crystal	symmetry	case	theory	electron band mass [m₀]
Li2BiNbO6	R3	+1.5% uniaxial strain along [0001]	LDA	0.76